We ran PBE0-D4//rev-vdW-DF2 on solid Re(C6H5O)(CO)3 (C6H5O has SMILES [O-]C=C1C=CC=C1) (molecular crystal, space group P21/c, 4 formula units per primitive cell) (remark: the same calculation in rev-vdW-DF2 missed its lab check on differences between like compounds; melting and decomposition are ignored; this method overstates metal-organics' vapor pressures, on average over tenfold) and found that its log10(p$_{vap}$/Pa) at 25 °C is -0.6, its log10(p$_{vap}$/Pa) at 50 °C is 0.7, its log10(p$_{vap}$/Pa) at 100 °C is 2.8, its log10(p$_{vap}$/Pa) at 150 °C is 4.4 and its sublimation point at 1 Torr is 355 K.
We ran rev-vdW-DF2 on solid B3N9Cl6 (SMILES N#[N+]N1[B-](Cl)(Cl)N([N+]#N)[B-](Cl)(Cl)N([N+]#N)[B-]1(Cl)Cl) (molecular solid, P21/c, 4 f.u. per primitive cell) (remark: this method missed its lab check on differences between like compounds; melting and decomposition are ignored; a very soft mode may overstate the entropy and pressure; this functional's sublimation energies depend on the pseudopotentials) and found that its log10(p$_{vap}$/Pa) at 0 °C is -1.1, its log10(p$_{vap}$/Pa) at 25 °C is 0.4, its log10(p$_{vap}$/Pa) at 50 °C is 1.7, its log10(p$_{vap}$/Pa) at 100 °C is 3.8 and its sublimation point at 1 Torr is 331 K.
When HgI$_{2}$ in solid form (structure: layered, space group: P42/nmc, formula units per primitive cell: 8) is calculated with r2SCAN+rVV10//rev-vdW-DF2 (remark: the same calculation in rev-vdW-DF2 missed its lab check on differences between like compounds; melting and decomposition are ignored), the log10(p$_{vap}$/Pa) at 25 °C is -2.1, the log10(p$_{vap}$/Pa) at 100 °C is 0.9, the log10(p$_{vap}$/Pa) at 150 °C is 2.3, the log10(p$_{vap}$/Pa) at 200 °C is 3.4 and the sublimation point at 1 Torr is 416 K.
We ran r2SCAN-D4//rev-vdW-DF2 on crystalline Al(hfac)3 (molecular crystal, SG P21/c, 4 f.u./primitive cell, hypothetical packing modeled on the Cr analog) (remark: the same calculation in rev-vdW-DF2 missed its lab check on differences between like compounds; melting and decomposition are ignored; this method overstates metal-organics' vapor pressures, on average over tenfold; a very soft mode may overstate the entropy and pressure) and found that its log10(p$_{vap}$/Pa) at 25 °C is 1.6.
We ran r2SCAN-D4//rev-vdW-DF2 on solid Cu2(C7H12N3)2 (C7H12N3 has SMILES C1CN=C2[N-]CCCN2C1) (molecular solid, P21/c, 2 f.u. per primitive cell) (remark: the same calculation in rev-vdW-DF2 missed its lab check on differences between like compounds; melting and decomposition are ignored; this method overstates metal-organics' vapor pressures, on average over tenfold) and found that its log10(p$_{vap}$/Pa) at 250 °C is 0.4.
When solid Os(C5H4Br)(C5H5) (C5H4Br has SMILES Brc1ccc[cH-]1) (molecular crystal, SG P21/m, 2 f.u./primitive cell, hypothetical packing modeled on the Ru analog) is calculated with rev-vdW-DF2 (remark: this method missed its lab check on differences between like compounds; melting and decomposition are ignored; this method overstates metal-organics' vapor pressures, on average over tenfold; this functional's sublimation energies depend on the pseudopotentials), the log10(p$_{vap}$/Pa) at 25 °C is -1.1, the log10(p$_{vap}$/Pa) at 50 °C is 0.2, the log10(p$_{vap}$/Pa) at 100 °C is 2.2, the log10(p$_{vap}$/Pa) at 150 °C is 3.8 and the sublimation point at 1 Torr is 370 K.
When solid In2(dmae)2(Me)4 (molecular crystal, space group Pna21) is calculated with rev-vdW-DF2 (remark: this method missed its lab check on differences between like compounds; melting and decomposition are ignored; this method overstates metal-organics' vapor pressures, on average over tenfold; this functional's sublimation energies depend on the pseudopotentials), the log10(p$_{vap}$/Pa) at 25 °C is -2.3, the log10(p$_{vap}$/Pa) at 50 °C is -0.7, the log10(p$_{vap}$/Pa) at 100 °C is 1.8, the log10(p$_{vap}$/Pa) at 150 °C is 3.7 and the sublimation point at 1 Torr is 382 K.
When solid Fe(C5H4SiMe3)2 (C5H4SiMe3 has SMILES C[Si](C)(C)c1cc[cH-]c1) (molecular solid, P21/c, 2 f.u. per primitive cell) is calculated with PBE0-D4//rev-vdW-DF2 (remark: the same calculation in rev-vdW-DF2 missed its lab check on differences between like compounds; melting and decomposition are ignored; this method overstates metal-organics' vapor pressures, on average over tenfold), the log10(p$_{vap}$/Pa) at 25 °C is 1.0, the log10(p$_{vap}$/Pa) at 50 °C is 2.3, the log10(p$_{vap}$/Pa) at 100 °C is 4.4, the log10(p$_{vap}$/Pa) at 150 °C is 6.0 and the sublimation point at 1 Torr is 319 K.
When solid Re(Me)4O (molecular solid, C2/c, 2 f.u. per primitive cell) is calculated with PBE0-D4//rev-vdW-DF2 (remark: the same calculation in rev-vdW-DF2 missed its lab check on differences between like compounds; melting and decomposition are ignored; this method overstates metal-organics' vapor pressures, on average over tenfold), the log10(p$_{vap}$/Pa) at -50 °C is -1.8, the log10(p$_{vap}$/Pa) at 0 °C is 1.3, the log10(p$_{vap}$/Pa) at 25 °C is 2.4, the log10(p$_{vap}$/Pa) at 50 °C is 3.3 and the sublimation point at 1 Torr is 292 K.
When solid Cr(C6H5Cl)(CO)3 (C6H5Cl has SMILES Clc1ccccc1) (crystalline molecular solid of P212121 symmetry, 4 formula units per primitive unit cell) is calculated with r2SCAN+rVV10//rev-vdW-DF2 (remark: the same calculation in rev-vdW-DF2 missed its lab check on differences between like compounds; melting and decomposition are ignored), the log10(p$_{vap}$/Pa) at 25 °C is -3.1, the log10(p$_{vap}$/Pa) at 50 °C is -1.7, the log10(p$_{vap}$/Pa) at 100 °C is 0.7, the log10(p$_{vap}$/Pa) at 150 °C is 2.5 and the sublimation point at 1 Torr is 412 K.
We ran PBE0-D4//rev-vdW-DF2 on solid Fe(C8H10O4)(CO)3 (C8H10O4 has SMILES C=C(C(=C)C(=O)OC)C(=O)OC) (molecular solid, P21/c, 4 f.u. per primitive cell) (remark: the same calculation in rev-vdW-DF2 missed its lab check on differences between like compounds; melting and decomposition are ignored; this method overstates metal-organics' vapor pressures, on average over tenfold) and found that its log10(p$_{vap}$/Pa) at 25 °C is 0.7, its log10(p$_{vap}$/Pa) at 50 °C is 2.0, its log10(p$_{vap}$/Pa) at 100 °C is 4.0, its log10(p$_{vap}$/Pa) at 150 °C is 5.6 and its sublimation point at 1 Torr is 326 K.
When solid Fe(C7H6N)(C5H5) (C7H6N has SMILES N#CC[c-]1cccc1) (molecular solid, P21/c, 4 f.u. per primitive cell) is calculated with PBE0-D4//rev-vdW-DF2 (remark: the same calculation in rev-vdW-DF2 missed its lab check on differences between like compounds; melting and decomposition are ignored; this method overstates metal-organics' vapor pressures, on average over tenfold), the log10(p$_{vap}$/Pa) at 25 °C is -0.1, the log10(p$_{vap}$/Pa) at 50 °C is 1.2, the log10(p$_{vap}$/Pa) at 100 °C is 3.1, the log10(p$_{vap}$/Pa) at 150 °C is 4.6 and the sublimation point at 1 Torr is 346 K.